A K atom occupying an Al lattice site (K_Al) in AlN (charge -2) was studied in PBEsol (partly with r2SCAN force constants) + T-matrix (remark: not checked against measurements; the defect's scattering is probably a little low; a charged defect's resonance can depend on the cell's size), where its lowest resonant phonon-scattering frequency, sharp or broad, from the scattering phase shifts equals 3.7 THz. Within r2SCAN + T-matrix, a substitutional Sr atom (Sr_C) in cubic diamond (C) (charge +1, 3 unpaired electrons) (remark: not checked against measurements; leaves out scattering by the defect's spin or reorientation) is found to have a lowest resonant phonon-scattering frequency, sharp or broad, from the scattering phase shifts of 3.8 THz.